Calculated properties

[DFT (r2SCAN)] Ba2Ag2SeSF2 [P4mm]: peak center of the strongest Raman line = 66 cm-1, percent area of the most intense Raman band = 38, scattering efficiency of the strongest Raman-active phonon = 390 ×10⁻⁹ per cm per sr, total Raman scattering efficiency S = 1000 ×10⁻⁹ per cm per sr, orientationally averaged clamped-ion permittivity = 4.88